MACE-MPA-0 (machine-learned potential) gives a (100) slab of zircon-type lutetium vanadate (thickness t = 7.0 Å) a specific surface energy of 0.67 J/m2.
PET-OMat-S (machine-learned potential) predicts that a (11-20) slab of La2Rh in R-3m, rhombohedral (thickness t = 8.5 Å) has a specific surface energy of 0.78 J/m2.
HSE06 gives a (101) slab of Zr4PtSi in P4/mcc, tetragonal (thickness t = 8.3 Å) (remark: doubtful: it includes the strain energy of another functional's geometry) a specific surface energy of 1.91 J/m2.
PET-OMAD-S (machine-learned potential) gives the (010) surface of BaV2O6 in C2/m (5.6 Å film) a specific surface energy of 0.18 J/m2.
HSE06 predicts that a (110) slab of Y3CuO6 in P-1, triclinic (thickness t = 11.5 Å) has a specific surface energy of 1.10 J/m2.
MACE-MPA-0 (machine-learned potential) gives a (100) slab of Ag4Cu3 in C2/m, monoclinic (thickness t = 9.4 Å) a specific surface energy of 0.89 J/m2.
r2SCAN gives a (101) slab of MnIr2Al3 in P4/mmm, tetragonal (thickness t = 11.2 Å) a specific surface energy of 2.41 J/m2.
PBEsol predicts that a (10-10) slab of Ti2CuAl3 in P6_3/mmc, hexagonal (thickness t = 13.3 Å) has a specific surface energy of 1.88 J/m2.
HSE06 gives a (110) slab of Sr3CaS4 in P4/mmm, tetragonal (thickness t = 11.8 Å) a specific surface energy of 0.40 J/m2.
PET-MAD-S 1.6 (machine-learned potential) predicts that the (10-11) surface of PtPd2Te6 in R-3 (11.3 Å film) has a specific surface energy of 0.61 J/m2.
HSE06 gives a (001) slab of FrCdI3 in C2/m, monoclinic (thickness t = 18.2 Å) a specific surface energy of 0.04 J/m2.
PBEsol gives a (110) slab of MgHf2In3 in P4/mmm, tetragonal (thickness t = 6.6 Å) a specific surface energy of 1.21 J/m2.
EAM (force field) predicts that a (110) slab of CoNi3Cu2 in P4mm, tetragonal (thickness t = 5.2 Å) has a specific surface energy of 1.77 J/m2.
MS0 predicts that a (010) slab of Cs2SrZn2Se4 in C2/m, monoclinic (thickness t = 6.3 Å) (remark: doubtful: it includes the strain energy of another functional's geometry) has a specific surface energy of 0.46 J/m2.
PBEsol gives the (100) surface of TiNi3 in I4/mmm (5.3 Å film) a specific surface energy of 2.77 J/m2.
r2SCAN predicts that a (001) slab of CoPt2 in Cmcm, orthorhombic (thickness t = 3.8 Å) (remark: doubtful: it includes the strain energy of another functional's geometry) has a specific surface energy of 2.14 J/m2.
vdW-DF3-opt2 predicts that a (010) slab of CsBiN in C2/m, monoclinic (thickness t = 8.1 Å) (remark: doubtful: it includes the strain energy of another functional's geometry) has a specific surface energy of 0.26 J/m2.
optB88-vdW predicts that a (010) slab of Nb2Mo3Si10 in Fmmm, orthorhombic (thickness t = 8.0 Å) (remark: doubtful: it includes the strain energy of another functional's geometry) has a specific surface energy of 2.14 J/m2.
EAM (force field) gives a (10-10) slab of TaMo5 in P-3m1, trigonal (thickness t = 3.9 Å) a specific surface energy of 2.54 J/m2.
PBEsol gives a (100) slab of strontium dioxide in Immm, orthorhombic (thickness t = 18.9 Å) a specific surface energy of 0.83 J/m2.
N12 predicts that a (11-20) slab of RbGaSbH in P3m1, trigonal (thickness t = 10.9 Å) (remark: doubtful: it includes the strain energy of another functional's geometry) has a specific surface energy of 0.30 J/m2.
HSE06 predicts that a (010) slab of HfPtSi in P2_1/m, monoclinic (thickness t = 5.8 Å) (remark: doubtful: it includes the strain energy of another functional's geometry) has a specific surface energy of 2.44 J/m2.
PET-OMAD-S (machine-learned potential) predicts that a (100) slab of BaMg2AuAg in I4mm, tetragonal (thickness t = 6.7 Å) has a specific surface energy of 0.69 J/m2.
LDA predicts that a (110) slab of TiWCr2N2 in P4mm, tetragonal (thickness t = 4.1 Å) (remark: doubtful: it includes the strain energy of another functional's geometry) has a specific surface energy of 2.34 J/m2.
LDA predicts that a (10-10) slab of Mg3Y3AgZn2 in P-62m, hexagonal (thickness t = 6.5 Å) (remark: doubtful: it includes the strain energy of another functional's geometry) has a specific surface energy of 1.54 J/m2.
PBEsol gives a (110) slab of TiAuAl in F-43m, cubic (thickness t = 6.4 Å) a specific surface energy of 1.96 J/m2.
BEEF-vdW predicts that a (001) slab of Y6AuAg5 in P2/m, monoclinic (thickness t = 15.2 Å) (remark: doubtful: it includes the strain energy of another functional's geometry) has a specific surface energy of 1.06 J/m2.
LDA predicts that a (101) slab of InGaTe2 in I4/mcm, tetragonal (thickness t = 5.2 Å) (remark: doubtful: it includes the strain energy of another functional's geometry) has a specific surface energy of 0.31 J/m2.
HISS predicts that the (100) surface of MgLaZnIn2 in I-4m2 (6.7 Å film) (remark: doubtful: it includes the strain energy of another functional's geometry) has a specific surface energy of 1.04 J/m2.
HSE06 predicts that the (101) surface of RuCo4Si5 in P4/mmm (11.1 Å film) (remark: doubtful: it includes the strain energy of another functional's geometry) has a specific surface energy of 0.80 J/m2.
PBEsol predicts that a (110) slab of Ti6N5 in C2/m, monoclinic (thickness t = 4.3 Å) has a specific surface energy of 2.76 J/m2.
PBEsol gives the (001) surface of CaPtGe in P21/c (10.5 Å film) a specific surface energy of 1.40 J/m2.